compound & space group & functional & remark & result \\
\hline
tetragonal intermetallic Fe$_{2}$Pt$_{2}$Pd$_{3}$ & I4/mmm, tetragonal & DFT (PBE) & - & spin polarization around the Fermi energy -28.27 %; largest atomic spin magnetic moment 2.885 μ_B \\
orthorhombic IrCoGeSi & Pmm2, orthorhombic & WC & doubtful & spin polarization around the Fermi energy -26.36 % \\